Q: What does HSE06+D3(BJ) give for SiSSe in No. 25?
A: The calculated band-gap energy is 1.45 eV.

Q: What does r2SCAN meta-GGA give for MgBePbGeAs4 in No. 5 (on the lattice of MgBeSnPbAs4)?
A: The calculated band-gap energy is 0.22 eV.

Task: estimate the PBE0-1/3 result for C36H30Se6 in P-1.
Answer: calculated band-gap energy 2.89 eV

Q: What does ωB97X give for RbCdSbCl6 in P312 (+2.4% biaxial strain in the (0001) plane, other dimensions held)?
A: The calculated band-gap energy is 8.65 eV.